FePd in P63/mmc / MEAM (force field) (remark: without LO-TO splitting) / highest Γ-point phonon frequency 176 cm^-1
Ti5CN4 in Immm, (010) surface plane, 4.3 Å thick / DFT (r2SCAN) (remark: doubtful: it includes the strain energy of another functional's geometry) / E_surf 1.63 J m-2
CaAg in Cmcm, (001) surface, 4.7 Å film / WC (remark: doubtful) / density of states within about 0.2 eV of the Fermi energy 0.378 states/eV per atom
GeSi3C3Sn in P3m1, neutral germanium vacancy defect (VGe), -1.5% biaxial strain in the (0001) plane of the ordered structure, 32-atom supercell, referenced to the pure elements / DFT (PBEsol) / formation enthalpy -2.30 eV
Ga4AlSb5 in R3m / DFT (PBE) / E_f -0.16 eV atom⁻¹
TiSiC2 in P3m1, (11-20) surface plane, 6.5 Å thick / HSEsol / calculated direct band gap 1.661 eV
Mg2Zn3O5 in R3m, substitutional manganese on the zinc site (MnZn) (site 3 of 3), doped with 11.1% manganese / r2SCAN+rVV10 / total spin magnetic moment of the cell 5 Bohr magnetons / maximum atom-resolved spin moment 4.401 Bohr magnetons
SnGe3S6Se2 in P1 / DFT (r2SCAN) / ρ 3.595 g/cc / average nearest-neighbor distance 2.264 Å / a-axis length 6.166 Å / unit cell dimension b 6.274 Å / cell parameter along the c axis 8.263 Å / mean interatomic distance between tin and its 4 nearest neighbouring atoms 2.449 Å
YPtSb in F-43m, substitutional arsenic on the antimony site (AsSb), 1 of 8 replaced / DFT (PBE) / calculated highest occupied to lowest unoccupied eigenvalue gap 0.000 eV
HfZrNbN3 in I4mm / PET-OMat-S (machine-learned potential) (remark: without LO-TO splitting) / highest Γ-point phonon frequency 551 cm^-1
CuGaAsBr in R3m, (11-20) surface plane, 8.1 Å thick / PBE+D4 / ionization potential (IP) 5.17 eV
ZrMoS4 in P-6m2, substitutional niobium on the molybdenum site (NbMo), doped with 11.1% niobium / GFN1-xTB (tight binding) (remark: doubtful: it relaxed to a cell whose proportions differ from the given one's by over 8%) / density of states within about 0.4 eV of the Fermi energy 0.348 states/eV per atom
SiGe3O8 in C2, substitutional boron on the silicon site (BSi), 1 of 4 replaced / MACE-MPA-0 (machine-learned potential) / substitution energy 3.13 eV
vacancy-ordered double perovskite Cs2SnCl6, (110) surface plane, 3.7 Å thick / DFT (PBEsol) / E_surf 0.12 J m-2
In2GaAl2P5 in R3m, (11-20) surface, 6.0 Å film / LAK / E_vac − E_CBM 4.68 eV
312 MAX phase Ti3C2Ge / DFT (PBEsol) / a-axis length 3.065 Å / cell parameter along the c axis 17.71 Å; vs experimental value: a = 3.07, c = 17.76 Å
Cd5HgSe5Te in P3m1, neutral antisite tellurium on the selenium sublattice (TeSe) (site 5 of 5), supercell size: 36 atoms, reference: pure elements / DFT (PBEsol) / formation enthalpy 0.45 eV
Na4HF3 in Pm-3m / DFT (PBEsol) / incompressibility 43 GPa
GaAlB4N6 in Cm, neutral N vacancy (site 4 of 6), 36-atom cell / DFT (PBE) (remark: doubtful: the moment doesn't fit the electron count, so bands are partly filled on this k-mesh) / total spin magnetic moment of the cell 0.628 Bohr magnetons / maximum atom-resolved spin moment 0.066 Bohr magnetons
BaCoNiAs2 in I-4m2, (100) surface plane, 7.9 Å thick / DFT-LDA / calculated bandgap 0.00 eV
cinnabar-type HgSe in P3121, (10-10) surface, 6.1 Å film / DFT (PBEsol) / ionization potential (IP) 5.31 eV; vs experimental value: HgSe (F-43m): ionisation energy 5.8 eV (photoelectric threshold)
GeSi2C2Sn in P3m1, (11-20) surface plane, 3.5 Å thick / DFT-LDA / ionization potential (IP) 4.91 eV
Ba3Sr in Fm-3m, (110) surface plane, 6.8 Å thick / rSCAN / E_vac − EF 2.53 eV
Y2Al3In3N8 in Cmm2 / DFT-LDA (remark: doubtful: it includes the strain energy of another functional's geometry) / E_f -1.08 eV atom⁻¹
Al2AsSb in R3m, (11-20) surface plane, 4.2 Å thick / DFT (PBE) / E_surf 0.46 J m-2
AgTeSe2 in I4/mmm / DFT (PBE) / calculated bandgap 0.00 eV
L12 Pt3Zn in Pm-3m, (111) surface plane, 11.2 Å thick / r2SCAN+rVV10 / E_vac − EF 5.27 eV
ZrTiSi2 in Pmn21, (100) surface plane, 5.6 Å thick / DFT (PBE) / density of states within about 0.2 eV of the Fermi energy 0.540 states/eV per atom
rutile MoO2, (100) surface plane, 4.6 Å thick / CHGNet 0.3.0 (machine-learned potential) / E_surf 0.88 J m-2
YIn2AlO6 in R3 / HSEsol / calculated largest spacing between adjacent energy levels near the Fermi level 4.112 eV / calculated highest occupied to lowest unoccupied eigenvalue gap 4.112 eV
AgCu4Al5 in Cm / DFT (r2SCAN) / density of states within about 0.2 eV of the Fermi energy 0.206 states/eV per atom
MgCd2O3 in P3m1, (11-20) surface plane, 3.4 Å thick / HSE06@PBE / calculated direct band gap 3.139 eV